DFT results

Within LAK on r²SCAN geometries, an O atom (bonded to 2 In and 1 Ga; 3.67 Å from the defect) at an O vacancy holding one H (charge +1; as H on metal; the missing O was bonded to 1 Ga and 2 Zn; nearest metals Ga at 1.6 Å, Zn at 2.0 Å, Zn at 2.1 Å, Zn at 3.4 Å and Ga at 3.6 Å) in amorphous InGaZnO4 of low density (5.24 g/cm³) (remark: such values missed their lab check; a learned potential made the glass) is found to have a ¹⁷O quadrupole coupling C_Q (eQV_zz/h) of 3.62 MHz.